First-principles data

With r2SCAN, we obtain for Ti6FeGa2 (P-62m) a ⟨q_Bader⟩(Ti) of 0.96 e, a ⟨q_Bader⟩(Fe) of -2.30 e and a ⟨q_Bader⟩(Ga) of -1.73 e.
Calculations on C3H5F6FeN4O3P (P-1) with r2SCAN+rVV10 yield a m_e* along b of 6.0 m_e and an electron effective mass m* along a direction tilted 8° from the reciprocal axis a* of 14 m_e.